Calculated properties

Crystal	Space group	System	Theory	Remark	Work function [eV]
tetragonal Bi2CTi6	I4/mmm	(1 0 1) slab, 19.4 Å film	SOGGA	-	3.90
cubic Mn2SiW	Fm-3m	(1 1 0) slab, 4.1 Å film	r²SCAN	doubtful	4.86
ZrIrP	P-62m	(10-10) surface, 11.0 Å film	PBEsol	-	3.43
In8Al	-	(100) film, about 10 Å thick, with Pb for the outermost In	WC	-	3.75
hexagonal InPd3	P6_3/mmc	(0001) slab, 15.9 Å film	HISS	-	4.75
tetragonal BaPdSn3	I4mm	(1 0 0) slab, 9.8 Å film	PBEsol	-	3.82
ScZn6Zr2	-	(10-10) film, about 13 Å thick ({11-20} on the underlying hexagonal axes), with In for the outermost Zn	HISS	-	4.56
tetragonal AgHfZn	I4mm	(1 0 0) slab, 7.6 Å film	mBEEF	-	3.97
AuBi2Sr	-	(100) film, about 7 Å thick (on the ordered crystal's own axes), with Ba for the outermost Sr	LDA	-	3.02
tetragonal CoTa8	I4/mmm	(1 1 0) slab, 6.8 Å film	optB88-vdW	-	4.56
monoclinic Ag3Au8	C2/m	(1 0 0) slab, 4.4 Å film	HSE06	doubtful	4.96
tetragonal AgBiSTe	P4/nmm	(1 0 0) slab, 11.7 Å film	r²SCAN	doubtful	4.95
rhombohedral AsSn2Te	R-3m	(11-20) slab, 6.3 Å film	PBEsol	-	4.54
tetragonal Mo4TaW2	I4mm	(1 1 0) slab, 6.7 Å film	r²SCAN	-	4.74
monoclinic Ca2Pd3Sb2	C2/m	(1 0 0) slab, 14.9 Å film	MS-PBEl	-	3.49
C5Hf4V	-	(001) film, about 11 Å thick ({100} on the underlying cubic axes), with B for the outermost C	rev-vdW-DF2	-	5.03
Mn4FePtNi4	-	(110) film, about 9 Å thick (on the ordered crystal's own axes), with Pd for the outermost Mn	HSE06	doubtful	4.14
orthorhombic CNNb2	Imm2	(1 0 0) slab, 8.9 Å film	PBEsol	-	4.04
cubic MoNb2Ti	F-43m	(1 1 0) slab, 9.1 Å film	r²SCAN	-	4.52
monoclinic Pt2Se3Te	P2_1/m	sheet, 3 layers	LDA	-	5.13
hexagonal Au3Pt	P-6m2	(11-20) slab, 7.0 Å film	HSE06	-	5.05
orthorhombic LaPdSn2	Cmcm	(1 0 0) slab, 6.7 Å film	r²SCAN	-	3.76
monoclinic C3Mo2Sc2	C2/m	(0 0 1) slab, 5.2 Å film	r²SCAN	-	4.35
tetragonal ScSnTe	P4/nmm	(1 0 0) slab, 10.1 Å film	PBEsol	-	4.40
scandium nickel borocarbide (ScNi2B2C)	-	(100) film, about 8 Å thick (on the ordered crystal's own axes), with Cu for the outermost Ni	HSE06	doubtful	4.57
orthorhombic osmium disilicide (OsSi2)	Cmce	(1 1 0) slab, 9.5 Å film	r²SCAN	doubtful	4.89
CuLaRhY	-	(110) film, about 10 Å thick	HSE06	-	2.74
monoclinic Co3FeNi2	C2/m	(1 1 0) slab, 9.6 Å film	PBEsol	-	4.66
scheelite-type praseodymium(III) arsenate	-	(0 0 1) slab, 5.7 Å film	PBEsol+SOC	-	4.80
L12 Fe3Ge	-	(3 1 1) slab, 5.4 Å film	HSE06	-	4.30
Mg4VO5	I4/m	(001) surface, 6.4 Å film	PBEsol	not the ground state	2.22
cubic MgRhRuZr	F-43m	(1 1 0) slab, 6.7 Å film	HSE03	-	4.28